cubic AuGeP in P213; r2SCAN+rVV10; magnetization M 0.00 μB per atom
tetragonal VO(NO3)2 in P4/ncc; r2SCAN+U+rVV10 (remark: the magnetic order is undecided); magnetization M 0.00 μB per atom
tetragonal Li2CuAsS4 in I-4; r2SCAN; magnetization M 0.00 μB per atom
tetragonal MgMn2GaGe2 in P4mm; r2SCAN; magnetization M 0.00 μB per atom
YNi2Au3 in Imm2; r2SCAN; magnetization M 0.00 μB per atom
NbAu7 in Pmmm; r2SCAN; magnetization M 0.00 μB per atom
monoclinic AlSi2Bi in C2/m; r2SCAN+rVV10; magnetization M 0.00 μB per atom
orthorhombic Zn2GeO3 in Pna21; r2SCAN; magnetization M 0.00 μB per atom
hexagonal Ti2MnSb3 in P63/mmc; r2SCAN; magnetization M 0.67 μB per atom
triclinic GeSe2S in P-1; r2SCAN; magnetization M 0.00 μB per atom
monoclinic LaGa3O6 in P21/c; r2SCAN; magnetization M 0.00 μB per atom
rhombohedral La3ZrN4 in R-3m; r2SCAN; magnetization M 0.00 μB per atom
triclinic C13H2 in P-1; r2SCAN+rVV10; magnetization M 0.00 μB per atom
orthorhombic Ag2Mg2SiO5 in Ibam; r2SCAN; magnetization M 0.00 μB per atom
rhombohedral Y2In3N5 in R3m; r2SCAN (remark: the magnetic order is undecided); magnetization M 0.01 μB per atom
monoclinic AgC2Sb in P21/m; r2SCAN+rVV10; magnetization M 0.00 μB per atom
TiWSi in Fmmm; r2SCAN; magnetization M 0.00 μB per atom
triclinic Cu5Ti6Ta6O29(OH) in P1; r2SCAN; magnetization M 0.00 μB per atom
orthorhombic scandium aluminate in Cmcm; r2SCAN; magnetization M 0.00 μB per atom
orthorhombic ZrTaCo2 in Cmcm; PBEsol (remark: the magnetic order is undecided); magnetization M 0.00 μB per atom
orthorhombic Mo3Ga2B4 in Pmmm; r2SCAN; magnetization M 0.00 μB per atom
orthorhombic Ca2WAl in Imma; r2SCAN (remark: the magnetic order is undecided); magnetization M 0.04 μB per atom
rhombohedral Lu2MoFe3 in R-3m; PBEsol; magnetization M 0.00 μB per atom
monoclinic zinc zirconate in P21; r2SCAN; magnetization M 0.00 μB per atom
triclinic Na3SrCrW2ReO12 in P1; r2SCAN+U; magnetization M 0.00 μB per atom
La2Co3CuGe4 in P-4m2; r2SCAN; magnetization M 0.00 μB per atom
monoclinic FeTa2O7 in Cm; r2SCAN; magnetization M 0.00 μB per atom
tetragonal cadmium diarsenide in I4122; HSE06; magnetization M 0.00 μB per atom
tetragonal Cr2MnGaC in P4/mmm; r2SCAN; magnetization M 0.00 μB per atom
tetragonal Th11Os14Ta4B2O20 in P4/mmm; r2SCAN; magnetization M 0.00 μB per atom
monoclinic K3SrF5 in P21/m; r2SCAN; magnetization M 0.00 μB per atom
monoclinic ScMn2Si in C2; r2SCAN; magnetization M 0.00 μB per atom